First-principles data

Formula & System & Method & Remark & Result \\
\hline
a-SiO$_{2}$ surface at a coverage of 4.1 OH/nm² & band of the Si-O stretch of OH bonded to Si (mixed with the bend of OH bonded to Si; motion of the slab's own bonds; the higher in wavenumber of 2 such; one mode per cell) at the reacting site after the step O-H* + O-HfCl3* → (O)2HfCl2* + HCl (earlier: HfCl4 binds at O-H and loses Cl as HCl), simulation cell of 1.5 nm² & rev-vdW-DF2 & one small patch, and a learned potential made the glass; the product may have lower forms & mean length of the stretching bonds 1.617 Å \\
Si(100)-(2×1), with one H on each dimer atom & band of the N-C stretch of CH2 bonded to C and N (mixed with the N-C stretch of CH3 bonded to N; skeletal bend at Hf bonded to three N and Si; the higher in wavenumber of 2 such; 3 modes per cell) at the reacting site after the step Si-H* + Hf(NEtMe)4 → Si-Hf(NEtMe)3* + HNEtMe, 1.2 nm² cell & r2SCAN+rVV10 & the product may have lower forms & mean length of the stretching bonds 1.453 Å; Cartesian force constant between the bond's two atoms (along the bond) 19.0 eV/Å²; share of the named motion in the band 24 % \\